Simulation summary

trigonal Ga$_5$Al$_3$TeSe$_7$ (P3m1), ε$_{biax}$ = -1.5% in the (0001) plane by HLE16 => theoretical band gap 1.14 eV